{"compound": "gas-phase reaction InCl2(NHiPr) → InCl2(NH2) + propene", "method": "ωB97M-V//PBE0-D3(BJ)", "remark": "not checked against measurements; unsure, as CCSD(T) disagrees; spin-contaminated", "single-step enthalpy barrier at 298 K [kJ/mol]": 290.7, "Δ‡G (one step, 298 K, 1 bar) [kJ/mol]": 290, "Δ‡G (one step, 500 K, 1 bar) [kJ/mol]": 290, "Δ‡G (one step, 700 K, 1 bar) [kJ/mol]": 290}
{"compound": "gas-phase reaction MoH2Cp2 + Si(O)(OSiH3)2 → MoH(OSiH(OSiH3)2)Cp2", "system": "second reactant: a molecular model of a silanone, which is an Si=O; surface modeled: silica", "method": "ωB97M-V//ωB97X-D3(BJ)", "remark": "not checked against measurements", "ΔH‡ (298 K, singlet path, vs. separated reactants) [kJ/mol]": -31.0}
{"compound": "gas-phase conversion of Ga(CH3)3 to Ga(SiCl3)(CH3)2 via silylation by SiHCl3 with release of CH4", "method": "ωB97M-V//ωB97X-D3(BJ)", "remark": "not checked against measurements", "ΔH‡ (298 K, singlet path, vs. separated reactants) [kJ/mol]": 134.5}
{"compound": "gas-phase reaction La(NMe2)3 + NH3 → La(NH2)(NMe2)2 + HNMe2", "method": "CCSD(T)//PBE0-D3(BJ)", "remark": "not checked against measurements; the saddle lies below the separated products; the reactants first form a complex; the barrier from the reactants' complex may be much higher", "one-step enthalpic barrier at 298 K, measured from the isolated reactants [kJ/mol]": -36.6}